With WC, we obtain for cubic double perovskite NbO<sub>6</sub>Pb<sub>2</sub>Sc (remark: doubtful: it includes the strain energy of another functional's geometry) a formation energy per atom of -2.4 eV per atom.

Calculations on PuBr3-type Br<sub>3</sub>Nd with TASK yield a total magnetic moment per atom of 0.8 Bohr magnetons per atom.